DFT results

wurtzite GaN (space group P63mc), B on Ga's site, charge +1, spin 1/2, about C3v symmetry, nucleus: Ga with 4 N at 1.95 Å, 4.35 Å from the atom with the most spin, mean of 6 alike; PBEsol on HSE06 geometries (remark: the isotropic part lacks core polarization); Fermi contact term for ⁶⁹Ga -7.79 MHz; Ga-69 dipolar hyperfine constant A_dip (A∥ = A_iso + 2A_dip) 1.03 MHz
beta-Ga2O3 (space group C2/m), As on O's site, charge +2, spin 1/2, on the O site with 3 Ga at a mean 1.91 Å, about C1 symmetry, nucleus: Ga with 3 O at 1.80 to 1.84 Å and 1 As at 2.31 Å, 2.31 Å from the atom with the most spin; DD-PBE0 on HSE06 geometries (remark: this charge is never the stable one; the isotropic part lacks core polarization); Fermi contact term for ⁶⁹Ga -52.2 MHz; Ga-69 dipolar hyperfine constant A_dip (A∥ = A_iso + 2A_dip) 1.68 MHz